Computed values

- TiMo2S3Se3 (Cm), nanosheet, 1 layer thick: LDA (remark: doubtful) valence band maximum below the vacuum level 6.11 eV
- Y5Ag (P4/mmm), (1 1 0) facet, 5.0 Å slab: MS-PBEl vacuum work function 2.67 eV
- Zr3GeO8 (I-42m), Sr incorporated on the Zr sublattice (8-fold site), 1 out of 6: PBEsol net spin magnetic moment per cell 2 μ_B, max. atomic spin moment ms 0.225 μ_B
- YTlSeTe (P-6m2), (11-20) facet, 10.5 Å slab: WC (remark: doubtful: it includes the strain energy of another functional's geometry) surface energy γ 0.53 J/m²
- ordered W1.5Mo0.5Cr (P4/mmm): MACE-MPA-0 (machine-learned potential) E_form 0.05 eV atom⁻¹
- InSiTe3 (P-31m), Mg incorporated on the In sublattice, 1 out of 6: LDA (remark: doubtful: it includes the strain energy of another functional's geometry) energy of substitution -0.69 eV
- Ca5Zn3 (Fmmm), Cu substituting for Zn (8-fold site), 1 in 12: r²SCAN+rVV10 density of electronic states g(E) within roughly 0.4 eV on either side of the Fermi level 0.792 states/eV per atom
- ScZn2Ge (P4/mmm), neutral Sc-on-Ge antisite defect, 32-atom host supercell: r²SCAN+rVV10 density of electronic states g(E) within roughly 0.4 eV on either side of the Fermi level 0.392 states/eV per atom
- Ta3W3Si2Ge (P-62m): WC density of electronic states g(E) within roughly 0.4 eV on either side of the Fermi level 0.384 states/eV per atom
- Pd8AuIn2 (C2/m): HISS computed bandgap energy 0.00 eV
- MgRu2Al3 (P4/mmm), (1 0 1) facet, 11.7 Å slab: r2SCAN vacuum work function 3.87 eV
- SrAuCuGe2 (I-4m2), (1 0 0) facet, 10.9 Å slab: PBEsol (remark: doubtful) density of electronic states g(E) within roughly 0.2 eV on either side of the Fermi level 0.498 states/eV per atom
- Zr4NiAg (P4/mcc), (1 0 1) facet, 8.2 Å slab: EAM (force field) surface energy γ 1.58 J/m²
- Cs2CdAsH (P2_1/m), (1 0 0) facet, 7.2 Å slab: N12-SX valence band maximum below the vacuum level 2.27 eV
- CaAg2GeS4 (I222): HSE06 computed bandgap energy 1.31 eV
- TaGe2 (P6222), (11-20) surface, 4.1 Å film: HSE06 computed bandgap energy 0.00 eV; vs measured: bulk TaGe2 (C40, P6222): band gap 0 eV (a metal, no gap)
- La4As3Se (P2/c), neutral Se vacancy defect, 32-atom host supercell: HSE06 density of electronic states g(E) within roughly 0.4 eV on either side of the Fermi level 0.296 states/eV per atom
- Sc3C (R-3m): r2SCAN density of electronic states g(E) within roughly 0.2 eV on either side of the Fermi level 1.259 states/eV per atom, mean Fermi velocity ⟨vF⟩ 1.646 10⁵ m/s
- MgZn5S5Se (R3m), neutral S vacancy defect (site 4 of 5), 36-site supercell, all Δμ = 0 relative to the elemental phases: MACE-MPA-0 (machine-learned potential) formation enthalpy 4.01 eV
- RhCo3Pt, (11-20) film, about 8 Å thick, with Ir for the outermost Rh: HSE06 computed bandgap energy 0.00 eV
- Ti3NbS8 (P-3m1): r²SCAN+D3(BJ) volume 19.0 Å3/atom
- Ti3Nb3Ge4 (Amm2), neutral Ge vacancy defect (site 2 of 3), 40-atom host supercell: PBEsol density of electronic states g(E) within roughly 0.4 eV on either side of the Fermi level 0.536 states/eV per atom
- Bi5SbTe4S5 (Cm): r²SCAN+D3(BJ) E_form -0.33 eV atom⁻¹
- LaFeSi2 (Cmcm), (0 0 1) facet, 6.0 Å slab: r2SCAN net magnetization 0.51 μ_B/atom